When substitutional F at the O site in amorphous InGaZnO$_{4}$ (at an O site originally bonded to Zn at 1.96 Å, In at 2.03 Å, In at 2.08 Å) is calculated with DD-PBE0 (remark: a learned potential made the glass; not checked against measurements; one site in one model), the reaction energy for filling the oxygen vacancy with ½F$_{2}$ (charge state 0 → +1, Fermi level at the CBM, negative if favorable) is -3.36 eV and the reaction energy for filling the oxygen vacancy with ½F$_{2}$ (charge state +2 → +1, Fermi level at the CBM, negative if favorable) is -4.32 eV.

We ran r2SCAN on P on C's site next to interstitial C in 4H-SiC in P63mc (4H polytype, charge +1, on the C site with 4 Si at 1.89 Å) (remark: such values missed their lab check) and found that its initial-state ΔBE(C 1s) vs. defect-free crystal (single atom at r = 3.2 Å from defect center) is 0.46 eV, its initial-state ΔBE(C 1s) vs. defect-free crystal (single atom at r = 3.5 Å from defect center) is 0.44 eV, its initial-state ΔBE(C 1s) vs. defect-free crystal (single atom at r = 3.9 Å from defect center) is 0.69 eV, its initial-state ΔBE(C 1s) vs. defect-free crystal (single atom at r = 4.0 Å from defect center) is 0.51 eV and its initial-state ΔBE(C 1s) vs. defect-free crystal (single atom at r = 4.2 Å from defect center) is 0.70 eV.

We ran harmonic transition-state theory on RPBE//rev-vdW-DF2 on c-[C(C)CCHCHCHCH]* → CCHCHCHCHCC* on Ru(10$\bar{1}$5) and found that its log10 k$_{fwd}$ (s⁻¹) at 200 °C is 4.7, its log10 k$_{fwd}$ (s⁻¹) at 300 °C is 6.2, its log10 k$_{fwd}$ (s⁻¹) at 400 °C is 7.3 and its decadic logarithm of the backward rate coefficient in s⁻¹ at 300 °C is 5.9.

When the reaction Ru(tmm)(CO)3 → Ru(tmm)(CO)2* + CO* (Ru(tmm)(CO)3 = tricarbonyl(trimethylenemethane)ruthenium) on bare tungsten(110) (1.13 nm² cell) is calculated with RPBE//r2SCAN+rVV10 (remark: not checked against measurements), the reaction energy from the separated reactants to the adsorbed products, with the surface annealed is -2.98 eV.

We ran PBEsol ΔSCF on r2SCAN+rVV10 geometries on a surface O atom (bonded to 3 Si; 3.7 Å below the adsorbate-free surface's top heavy atom) beside reacted CO2 (inserted into a surface Si-O bond) on SiO$_{2}$ (amorphous, dried, strained and exposed Si, free OH: 1.4/nm²) (coverage 0.69 per nm²) (remark: its lab check passed, but had no case like this; one small patch, and a learned potential made the glass; the surface is metastable, as it has a lower form; other products may be lower) and found that its binding energy E$_{b}$ of the oxygen 1s level with respect to the vacuum level of the surface without adsorbates (calibrated to one measured line) is 538.98 eV and its E$_{B}$(O 1s) − E$_{B}$(substrate O 1s) is 0.80 eV.

We ran ωB97M-V/SMD//B3LYP-D4 on the reaction of aqueous HF$_{2}$⁻ with the arsenic-doped oxide model cluster SiF$_{3}$-OAs(OH)$_{2}$ that breaks the Si–O bond (3 further explicit waters, etchant at 1 mol/L, associative path) (remark: this method missed its lab check; in ωB97M-V/SMD it lies below a neighboring minimum, so is no barrier from that side) and found that its G(TS5) − G(separated reactants) at 25 °C for the step with 3 H transfers is -24.8 kJ mol⁻¹.

We ran r2SCAN on an O atom (bonded to 4 Zn; to 5 Zn without the defect; 3.04 Å from the defect) at an O vacancy holding one H (charge -1; as H on metal; the missing O was bonded to 4 Zn; nearest metals Zn at 1.8 Å, Zn at 1.9 Å, Zn at 2.2 Å, Zn at 2.8 Å and Zn at 3.4 Å) in amorphous indium-zinc oxide (1:5 In:Zn) (remark: such values missed their lab check; a learned potential made the glass; it may ionize in a larger cell; metals trap two of the electrons, and in HSE06 such forms are almost never as stable as charge +1; the sign means little, as η is near 1) and found that its electric quadrupole coupling constant C_Q of the O-17 nucleus is -3.14 MHz and its electric-field-gradient (EFG) asymmetry η is 0.90.

We ran PBEsol ΔSCF on r2SCAN+rVV10 geometries on a Cl atom (bonded to 3 Cu of the surface) of the adsorbed product of the step MoCl5 → MoCl4* + Cl* on clean (111) surface of copper (coverage 1.14 per nm²) (remark: its lab check passed, but had no case like this; the product may have lower forms) and found that its binding energy E$_{b}$ of the chlorine 2p3/2 level with respect to the Fermi energy after calibration to one experimental line is 198.38 eV.

When the fragmentation of gas-phase PO(OH)$_{2}$⁺ to OH⁺ and neutral PO(OH) is calculated with ωB97M-V//ωB97X-D3(BJ) (remark: not checked against measurements), the fragmentation energy at 0 K is 7.22 eV.

We ran r2SCAN+rVV10 on CO adsorbed on hydroxylated m-HfO$_{2}$($\bar{1}$11), 2.3 terminal + 2.3 bridging OH nm⁻² (coverage 0.76 per nm², intact) (remark: not checked against measurements) and found that its adsorption energy E$_{ads}$ (negative = exothermic) is -0.63 eV.

We ran DLPNO-CCSD(T)/CBS//B3LYP-D4 plus ωB97M-V/SMD solvation with no outer waters and a literature proton hydration energy on the dissociation of [Si(OH)$_{3}$(H$_{2}$O)$_{2}$]⁺ into [Si(OH)$_{4}$], H$_{2}$O and H⁺ in water (remark: the same calculation in ωB97M-V/SMD missed its lab check; the method's mean absolute error on like measurements is 4.4 log units) and found that its −log K$_{a}$ at 25 °C is -15.7.

When Ag on Si's site in diamond cubic Si in Fd-3m (in its lowest form at each charge) is calculated with HSE06 (remark: the spin is unsure), the (0/-1) charge transition level above the VBM at -1.5% hydrostatic volume change is 0.649 eV, the (0/-1) charge transition level above the VBM at +1.5% hydrostatic volume change is 0.689 eV, the (0/-1) transition level above the valence band maximum under -2% biaxial (001) in-plane strain, for the lowest-energy orientation is 0.645 eV, the (0/-1) transition level above the valence band maximum under +2% biaxial (001) in-plane strain, for the lowest-energy orientation is 0.412 eV and the CTL (0/-1) from the valence band edge at -1% strain, [110] uniaxial loading, most favourable orientation is 0.535 eV.

When the gas-phase reaction CH3NHCH2CH2N(CH3)CH3 → CH3NHCHCH2 + HN(CH3)2 is calculated with ωB97M(2)//PBE0-D3(BJ) (remark: not checked against measurements), the ΔH$_{rxn}$ at 298 K is 49.9 kJ mol⁻¹.

We ran r2SCAN+rVV10 on wurtzite AlN co-doped with Ca (16.7% of cation sites) and Zr (16.7% of cation sites) ((0001) film at +2% biaxial strain, one quasi-random Al32Ca8Zr8N48 cell) and found that its density is 3.610 g/cm^3, its effective polar phonon frequency normal to the c axis is 535 1/cm and its effective polar-mode frequency along the c-axis is 446 1/cm.

We ran HSE06 ΔSCF on r2SCAN+rVV10 geometries on a Si atom (in C4H13N2Si; bonded to H and 2 N, and to O of the surface) of the adsorbed product of the step O-H* + SiH(NMe2)3 → O-SiH(NMe2)2* + HNMe2 on hydroxyl-terminated α-Al$_{2}$O$_{3}$(0001) at a bridging OH coverage of 15.3 nm⁻² (coverage 0.73 per nm²) (remark: not checked against measurements; the product may have lower forms) and found that its core-level Si 2p3/2 binding-energy shift (relative to Si bonded to H and 3 N in gaseous SiH(NMe2)3) is -0.42 eV.

We ran PBE0-D3(BJ) on gaseous ZrCl4(CO) and found that its permanent electric dipole moment is 2.29 D, its HOMO eigenvalue is -9.39 eV, its calculated ΔE$_{HOMO}$-LUMO is 6.45 eV, its E$_{ZPE}$ is 31.7 kJ mol⁻¹, its standard entropy S° at 298 K is 432 J/(mol K) and its harmonic wavenumber of the strongest infrared band is 408 1/cm.

When the gas-phase ion-pair formation e⁻ + InCl(OH)2 → In(OH)2⁺ + Cl⁻ + e⁻ is calculated with CCSD(T)//ωB97X-D3(BJ) (remark: not checked against measurements), the E$_{th}$ (thermochemical, 0 K) is 7.97 eV.

When the etch step HCl(g) → Cl (on 1 Cu) + H (on 1 O) (HCl splitting its H-Cl bond, starting over Cu and O) on bare (111) surface of Cu$_{2}$O (1.24 nm² cell) is calculated with HSE06-D3(BJ)//r2SCAN+rVV10 (remark: not checked against measurements; the surface is metastable, as it has a lower form), the product energy relative to the separated reactants is -1.97 eV.

We ran r2SCAN ΔSCF on r2SCAN+rVV10 geometries on an N atom (bonded to 2 C and Sn; one of 2 alike) of intact adsorbed Sn(NMe2)4 on bare Ir(111) (coverage 0.98 per nm²) (remark: its lab check passed, but had no case like this; partly dissociated, with a bond stretched by over 18%; at best metastable, as a reacted form is lower) and found that its binding energy E$_{b}$ of the nitrogen 1s level with respect to the Fermi energy after calibration to one experimental line is 397.00 eV.

When the aqueous oxidation of the Si-Si bond of Si(OSiH3)(SiH3)2-SiH3 (a cluster model of silicon under its native oxide) by H2O2 (3 further explicit waters, etchant at 1 mol/L, multistep oxidation) is calculated with LC-ωPBE-D3(BJ)/SMD//B3LYP-D4 (remark: this method missed its lab check), the ΔG‡ at 25 °C (maximum rise in G from the reactants or any prior minimum) is 128.0 kJ mol⁻¹ and the decadic logarithm of the Eyring–Polanyi rate per bond in s⁻¹ at 25 °C with etchant at 1 mol dm⁻³ is -9.6.

We ran r2SCAN on Cu diffusing by the vacancy mechanism in tantalum carbide in Fm$\bar{3}$m (on Ta's site, paired with a vacancy of Ta, rich limits set by the pure elements or spontaneous vacancies, ignoring other compounds) (remark: this method missed its lab check; diffusion in real samples may be far faster) and found that its E$_{a}$ for diffusion, equilibrium c$_{v}$, Ta-rich is 6.81 eV and its E$_{a}$ for diffusion, equilibrium c$_{v}$, C-rich is 6.18 eV.

We ran r2SCAN+rVV10 on wurtzite AlN co-doped with Zn (16.7% of cation sites) and Zr (16.7% of cation sites) (stress-free, one quasi-random Al32Zn8Zr8N48 cell, single domain) and found that its clamped-ion piezoelectric constant e33 is -0.62 C/m², its ion-relaxation contribution to e33 is 2.71 C/m² and its clamped-ion elastic constant C33 is 408 GPa.

When a Zn atom (bonded to 5 O; 3.56 Å from the defect) at an O vacancy (charge +2; the missing O was bonded to 1 In, 1 Ga and 2 Zn; nearest metals In at 2.4 Å, Zn at 2.5 Å, Zn at 2.8 Å, Ga at 3.0 Å and Ga at 3.3 Å) in amorphous oxide with a metal composition of In:Ga:Zn = 1:3:2 is calculated with LAK on r2SCAN geometries (remark: such values missed their lab check; a learned potential made the glass), the electric quadrupole interaction constant C_Q(⁶⁷Zn) is 17.3 MHz.

We ran HSE06 on r2SCAN geometries on V_Ge at the perfect screw dislocation core in germanium in Fd$\bar{3}$m (Burgers vector 1/2⟨110⟩, line along ⟨110⟩, core structure: glide set, reconstructed with a double period, one defect per 16.1 Å of line) (remark: the same calculation in r2SCAN missed its lab check in Si; an electronic state is unsure; the clean core has a lower form) and found that its E$_{b}$ to the dislocation (E$_{b}$ > 0 attractive), E$_{F}$ − E$_{VBM}$ = 0.17 eV is 2.07 eV and its E$_{b}$ to the dislocation (E$_{b}$ > 0 attractive), E$_{F}$ − E$_{VBM}$ = 0.42 eV is 1.80 eV.